Computed values

AgY5 [P4/mmm]; r²SCAN; volume: 30.3 Å^3/atom
AlPtDy [Pnma]; r²SCAN; volume: 19.4 Å^3/atom
InCu5Sr12 [Immm]; r²SCAN; volume: 36.3 Å^3/atom
CrSnS2 [P21/m]; r2SCAN+rVV10; volume: 20.5 Å^3/atom